Calculated properties

At the r²SCAN ΔSCF on r²SCAN+rVV10 geometries level, an N atom (in a molecule with no bond to the surface; bonded to 2 H and C; accepting an H bond from O, donating 2 H bonds to O) of intact adsorbed aniline on α-cristobalite SiO2(101) with 2.4 OSiMe3 and 2.4 OH per nm² (coverage 0.61 per nm²) (remark: its lab check passed, but had no case like this; one of several forms of this termination) shows a BE(N 1s) relative to E_vac of the surface prior to adsorption (single-line experimental calibration) of 403.94 eV. At the PBEsol on r²SCAN+rVV10 geometries level, rutile TiO₂ with 2 Ti replaced by In and 1 by Mo in a supercell of 8 formula units (most stable configuration found, fully relaxed cell, orthorhombic Imm2, parent rutile axes with a ≤ b) (remark: this method missed its lab check) shows an optical dielectric constant ε_opt (E ∥ a) of 5.86, an ε∞ along b of 5.86 and a high-frequency dielectric constant along c of 6.56. According to transition-state theory on HSE06-D3(BJ)//r²SCAN+rVV10 with a CCSD(T) cluster correction, the etch step (*Si)(*SiH)2SiH + H2(g) → (*SiH)2SiH2 + *SiH (H2 breaking the Si-Si back bond) on Si(110), with one H on each top Si atom (1.25 nm² cell) (remark: r2SCAN+rVV10 missed its lab check on barriers) has a log10 of the forward rate per vacant site (s⁻¹) from the gas at a reactant partial pressure of 1 Torr and 25 °C of -45.4, a log10 of the forward rate per vacant site (s⁻¹) from the gas at a reactant partial pressure of 1 Torr and 250 °C of -23.9 and a log10 of the forward rate per vacant site (s⁻¹) from the gas at a reactant partial pressure of 1 Torr and 600 °C of -12.5. According to ωB97M-V/SMD//B3LYP-D4, the second transition state (TS2) on the pathway in which HF₂⁻ attacks SiH(OH)₂-GeH₃ (a cluster representing SiGe) in water and breaks its Si–Ge bond (3 further explicit waters, etchant at 1 mol/L, associative path; at this point: Si-Ge breaks) has a Wiberg bond index of the Si–Ge bond to the leaving group of 0.32, an IAO partial charge of the central Si of 1.61 e and an IAO charge on the leaving Ge of -0.30 e.